First-principles data

| Crystal | Symmetry | Functional | High-frequency dielectric constant ε_∞ |
|---|---|---|---|
| Be2SiO4 | R-3 | r²SCAN+D3 | 2.74 |